Within PET-OMat-S (machine-learned potential), Hf2VCN2 in Cm is found to have a VRH shear modulus G of 114.0 GPa, an E_VRH of 294.6 GPa, a ν (Hill average) of 0.291, an aggregate compressional wave velocity V_P of 5.928 km/s, a v_t (polycrystal) of 3.217 km/s and a Debye temperature from elastic constants of 476.9 K.
In₄ScLuS₈ in C2/m was studied in PET-MAD-S 1.6 (machine-learned potential), where its VRH shear modulus G equals 16.36 GPa, its E_VRH equals 44.91 GPa, its Γ-point frequency of the computational cell's topmost phonon branch equals 299.5 cm-1, its excess enthalpy over a mechanical mixture of Imma ScIn₂S₄ and Imma LuIn₂S₄ equals 1.465 meV atom⁻¹, its ν (Hill average) equals 0.372 and its aggregate compressional wave velocity V_P equals 4.180 km/s.
Within HSE06, La₂Ba₂O₂Se₃ in C2/m is found to have a VRH shear modulus G of 21.19 GPa, an E_VRH of 54.44 GPa, a Γ-point frequency of the computational cell's topmost phonon branch of 529.9 cm-1, a ν (Hill average) of 0.284, an aggregate compressional wave velocity V_P of 3.603 km/s and a v_t (polycrystal) of 1.978 km/s.
Ba2SrCaTe4 in I4/mmm was studied in PET-OMat-S+D3(BJ) (machine-learned potential), where its VRH shear modulus G equals 19.65 GPa, its E_VRH equals 49.44 GPa, its Γ-point frequency of the computational cell's topmost phonon branch equals 137.4 cm-1, its excess enthalpy over a mechanical mixture of P4/mmm BaSrTe₂ and P4/mmm BaCaTe₂ equals -0.899 meV atom⁻¹, its ν (Hill average) equals 0.258 and its aggregate compressional wave velocity V_P equals 3.508 km/s.
Mo3Ge4Si2 in C222 was studied in PBEsol, where its VRH shear modulus G equals 129.2 GPa, its E_VRH equals 316.9 GPa, its ν (Hill average) equals 0.226, its aggregate compressional wave velocity V_P equals 6.677 km/s, its v_t (polycrystal) equals 3.972 km/s and its Debye temperature from elastic constants equals 539.5 K.
Within SevenNet-l3i5 (machine-learned potential), Sn₄CdS₅ in I4 is found to have a VRH shear modulus G of 13.71 GPa, an E_VRH of 36.57 GPa, a stiffness matrix element C11 of 85.31 GPa, a stiffness matrix element C12 of 24.42 GPa, a stiffness matrix element C13 of 12.06 GPa and a stiffness matrix element C33 of 66.56 GPa.
ordered Ga₀.₆₂₅Al₀.₃₇₅Sb in P3m1 was studied in PBEsol, where its VRH shear modulus G equals 29.85 GPa, its E_VRH equals 75.28 GPa, its stiffness matrix element C11 equals 97.00 GPa, its stiffness matrix element C12 equals 34.85 GPa and its stiffness matrix element C13 equals 24.04 GPa.
Within PET-OMat-S (machine-learned potential), Cu₄ZnZr in F-43m is found to have a VRH shear modulus G of 52.52 GPa, an E_VRH of 138.3 GPa, a stiffness matrix element C11 of 173.0 GPa, a stiffness matrix element C12 of 102.3 GPa, a stiffness matrix element C44 of 68.49 GPa and a ν (Hill average) of 0.317.
Within MACE-MPA-0 (machine-learned potential), TlCdInBr6 in P312 is found to have a VRH shear modulus G of 5.67 GPa, an E_VRH of 14.93 GPa, a stiffness matrix element C11 of 29.13 GPa, a stiffness matrix element C12 of 14.67 GPa, a stiffness matrix element C13 of 8.52 GPa and a stiffness matrix element C33 of 13.42 GPa.
Al₂In₃N₄As in R3m was studied in PET-OMat-S (machine-learned potential), where its VRH shear modulus G equals 44.99 GPa, its E_VRH equals 118.6 GPa, its stiffness matrix element C11 equals 169.6 GPa, its stiffness matrix element C12 equals 78.02 GPa, its stiffness matrix element C13 equals 64.91 GPa and its stiffness matrix element C33 equals 227.5 GPa.
Within r2SCAN, V₂ScLuO₈ in I-4 is found to have a VRH shear modulus G of 61.37 GPa, an E_VRH of 164.3 GPa, a stiffness matrix element C11 of 294.1 GPa, a stiffness matrix element C12 of 139.2 GPa and a stiffness matrix element C13 of 110.3 GPa.
MoV₂NbB₄ in Amm2 was studied in PET-MAD-S 1.6 (machine-learned potential), where its VRH shear modulus G equals 191.5 GPa, its E_VRH equals 452.7 GPa, its ν (Hill average) equals 0.182, its aggregate compressional wave velocity V_P equals 8.416 km/s, its v_t (polycrystal) equals 5.249 km/s and its Debye temperature from elastic constants equals 800.0 K.
Within PET-OMAD-S (machine-learned potential), Rh₄YCa in F-43m is found to have a VRH shear modulus G of 64.42 GPa, an E_VRH of 169.3 GPa, a stiffness matrix element C11 of 219.2 GPa, a stiffness matrix element C12 of 117.5 GPa, a stiffness matrix element C44 of 75.48 GPa and a Γ-point frequency of the computational cell's topmost phonon branch of 270.3 cm-1.
Within PET-OMAD-S (machine-learned potential), CdZn4S5 in R3m is found to have a VRH shear modulus G of 28.77 GPa, an E_VRH of 76.07 GPa, a stiffness matrix element C11 of 110.0 GPa, a stiffness matrix element C12 of 54.25 GPa, a stiffness matrix element C13 of 44.56 GPa and a stiffness matrix element C33 of 136.2 GPa.
In2Au2Sn in P-3m1 was studied in MACE-MPA-0 (machine-learned potential), where its VRH shear modulus G equals 6.85 GPa, its E_VRH equals 19.58 GPa, its stiffness matrix element C11 equals 60.35 GPa, its stiffness matrix element C12 equals 42.58 GPa, its stiffness matrix element C13 equals 40.34 GPa and its stiffness matrix element C33 equals 48.55 GPa.
PtNi₂Te₆ in R-3 was studied in PET-OMAD-S (machine-learned potential), where its VRH shear modulus G equals 19.39 GPa, its E_VRH equals 52.55 GPa, its Γ-point frequency of the computational cell's topmost phonon branch equals 224.0 cm-1, its excess enthalpy over a mechanical mixture of P-3m1 PtTe₂ and P-3m1 NiTe₂ equals 7.145 meV atom⁻¹, its ν (Hill average) equals 0.355 and its aggregate compressional wave velocity V_P equals 3.139 km/s.